| compound | case | method | remark | wall-normal expansion [pm] |
|---|---|---|---|---|
| 180° domain boundary on (314̄0) in wurtzite ZnO | IDB* model, kink interval 3½ cells, step mechanism: kink motion, biaxial strain (in the plane perpendicular to the polarization axis): -4% | r2SCAN+rVV10 | this method missed its lab check | 10 |
| 180° domain boundary on (112̄0) in wurtzite InN | armchair polarity-inversion boundary at +4% biaxial strain across the c axis | r2SCAN+rVV10 | this method missed its lab check; one structure has almost no gap | 6 |
| 180° domain boundary on (213̄0) in wurtzite ZnS | IDB* model, kink interval 2½ cells, step mechanism: kink motion, biaxial strain (in the plane perpendicular to the polarization axis): +2% | r2SCAN+rVV10 | this method missed its lab check | 9 |
| 180° domain boundary on (112̄0) in wurtzite GaN | armchair polarity-inversion boundary at +4% biaxial strain across the c axis | r2SCAN+rVV10 | this method missed its lab check | 6 |
| 180° domain boundary on (101̄0) in wurtzite MgS | IDB*, zigzag orientation, biaxial strain ε = -3% in the plane normal to [0001] | r2SCAN+rVV10 | this method missed its lab check | 7 |
| 180° domain boundary on (112̄0) in wurtzite SiC | armchair polarity-inversion boundary at +2% biaxial strain across the c axis | r2SCAN+rVV10 | this method missed its lab check | 4 |
| 180° domain boundary on (112̄0) in wurtzite MgTe | armchair polarity-inversion boundary at +3% biaxial strain across the c axis | r2SCAN+rVV10 | this method missed its lab check | 8 |